Computed values

According to r2SCAN meta-GGA, the neutral Ir vacancy in Ta<sub>2</sub>NbIr in P4<sub>2</sub>/mmc, no. 131 (32-atom supercell, elemental reference states) has a defect formation enthalpy ΔH<sub>f</sub> of 6.00 eV.
At the HSE06 hybrid DFT level, a Te substitutional on S in alpha-YSF in P4/nmm, no. 129 (sublattice concentration 1/8) shows a substitutional energy of 2.24 eV.